Computed values

calcium bismuth fluoride (Ca2BiF) (P2_1/c) by GW (G0W0 from r2SCAN) => computed Eg (direct) 1.844 eV
gold tin antimonide (AuSn3Sb) (P2_1/c) by HSE06 => near-Fermi-level density of states (DOS, window half-width ≈ 0.4 eV) 0.366 states/eV per atom
D019 Fe3Ge (P63/mmc), Mn substituting for Fe, 1 in 18 by PBEsol => near-Fermi-level density of states (DOS, window half-width ≈ 0.4 eV) 0.884 states/eV per atom, near-EF spin polarization -14.69 %, net spin magnetisation per cell 36.39 Bohr magnetons, maximum local spin moment 2.143 Bohr magnetons
LaAuIn (Pnma), (110) surface, 8.1 Å film by BEEF-vdW => electron work function 3.49 eV
lanthanum platinum copper germanide (La3Pt2Cu2Ge4) (Immm) by r2SCAN => a-axis length 4.279 Å, b lattice parameter 4.358 Å, c-axis lattice parameter 24.59 Å
platinum telluride (PtTe2) (P-3m1), Sc dopant on a Pt site (Sc_Pt), 1 in 9 by PBEsol => ΔE_sub -0.57 eV
intermetallic Mn2Fe2Co (Cm) by r2SCAN => near-Fermi-level density of states (DOS, window half-width ≈ 0.4 eV) 1.451 states/eV per atom
titanium vanadium arsenide (TiVAs) (P4/nmm), (100)-oriented surface, 8.9 Å film by HSE06 (remark: doubtful: it includes the strain energy of another functional's geometry) => γ_surf 2.18 J/m^2
stannite Cu2ZnSiTe4, I dopant on a Te site (I_Te), 1 in 16 by r2SCAN => a-axis length 6.009 Å, c-axis lattice parameter 11.95 Å, average nearest-neighbor distance at the 4-coordinate dopant site 2.759 Å, volume change per atom 1.398 %
iron antimonide (Fe5Sb4) (I4/m) by PET-OMat-S (machine-learned potential) => E_form 0.04 eV atom⁻¹
strontium magnesium silicide (SrMgSi) (Pnma), (100)-oriented surface, 7.7 Å film by TASK => IP 3.16 eV
lanthanum titanium oxide (La5Ti2O12) (C2/m), neutral Ti monovacancy (V_Ti), 38-atom cell, from the pure elements by PBEsol => ΔEf 15.28 eV
ZrMo3C2N2 (C2/m), (010) surface, 7.4 Å film by PET-OMat-S (machine-learned potential) => γ_surf 2.14 J/m^2
cesium rhodium oxide (Cs4RhO4) (I4/m), (100)-oriented surface, 12.9 Å film by r2SCAN+D3(BJ) (remark: not the ground state) => IP 1.97 eV
intermetallic Cr2Rh3 (I4/mmm), neutral O in an interstitial position (O_i), 25-atom cell by AM05 => near-Fermi-level density of states (DOS, window half-width ≈ 0.4 eV) 0.969 states/eV per atom
intermetallic PdAuNiSn2 (P3m1), Pb dopant on a Sn site (Pb_Sn) (next to 3 Ni and 3 Pd), 1 in 12 by r2SCAN => a-axis length 4.402 Å, c-axis lattice parameter 10.95 Å, average nearest-neighbor distance at the 6-coordinate dopant site 2.706 Å, volume change per atom 0.844 %